crystal & space group & theory & result \\
\hline
rhombohedral LuGa(BO3)2 & R-3, rhombohedral & r2SCANh & calculated lowest direct bandgap 6.92 eV; mass density 6.14 g/cc; energy above the lowest-energy combination of other phases 6 meV atom⁻¹ \\
orthorhombic Li2Cu7V3Te12 & Cmm2, orthorhombic & r2SCANh & volume per atom 26.7 Å³/atom \\